Compound & Symmetry & Functional & Result \\
\hline
TiGeTe3 & Pnma & r²SCAN+rVV10 & electrons per atom (filled shells, Ti 3d) 2.8; band centre from the Fermi level (filled shells, Ti 3d) -2.54 eV; electrons per atom (filled shells, Ge 4s) 1.8; band centre from the Fermi level (filled shells, Ge 4s) -7.68 eV; electrons per atom (filled shells, Ge 4p) 2.2; electrons per atom (filled shells, Te 5s) 1.8 \\
monoclinic Ca2ScTaO6 & P21/c, #14 & r²SCAN & mean Bader charge (Ca) 1.60 e; mean Bader charge (Sc) 2.11 e; mean Bader charge (Ta) 3.00 e; mean Bader charge (O) -1.38 e \\
Sr2VF7 & P21/c & r²SCAN+U & mean electron effective mass 39.00 electron masses \\
tetragonal KBaUO4 & I4mm, #107 & r²SCAN+U & mean Bader basin volume (K) 20.0 Å³; mean Bader basin volume (Ba) 26.3 Å³; mean Bader basin volume (U) 15.1 Å³; mean Bader basin volume (O) 16.7 Å³ \\
monoclinic K5PaO5 & C2/m, #12 & r²SCAN & nearest neighbours (Pa–O) 2.13 Å; nearest neighbours (K–O) 2.58 Å \\
hexagonal SrZn6Ga4 & P-6m2, #187 & r²SCAN & formation energy -0.15 eV per atom \\
trigonal Ti6Sb2N & P-3m1, #164 & r²SCAN & electrons per atom (filled shells, Ti 3d) 3.0; band centre from the Fermi level (filled shells, Ti 3d) -1.62 eV; electrons per atom (filled shells, Sb 5s) 1.5; band centre from the Fermi level (filled shells, Sb 5s) -10.77 eV; electrons per atom (filled shells, Sb 5p) 3.8; band centre from the Fermi level (filled shells, Sb 5p) -4.14 eV \\
tetragonal V3Al & P4/mmm, #123 & r²SCAN & reflectance (450 nm) 48 %; reflectance (550 nm) 53 %; reflectance (633 nm) 55 %; reflectance (650 nm) 56 % \\
trigonal KYCu2P2 & P-3m1, #164 & r²SCAN & plasma frequency 1.88 eV; rms Fermi velocity 3.83 ×10⁵ m/s; resistivity times mean free path 63.7 ×10⁻¹⁶ Ω m²; lowest plasma frequency 0.18 eV; highest plasma frequency 2.30 eV; resistivity times mean free path along best axis 42.8 ×10⁻¹⁶ Ω m² \\
monoclinic Y4AuSe2S & P2/m, #10 & r²SCAN & formation energy -1.80 eV per atom \\
Sc2Pt2Bi & P4/mbm & r²SCAN & interband ε2 (0.5 eV) 41; interband ε2 (0.75 eV) 36; interband ε2 (1 eV) 48; interband ε2 (1.25 eV) 38; interband ε2 (1.5 eV) 27; interband ε2 (2 eV) 19 \\
tetragonal Y5Zn2Sb & I4/mcm, #140 & r²SCAN & quadrupole coupling size (Sb) 82.5 MHz; highest NQR line (Sb) 24.7 MHz \\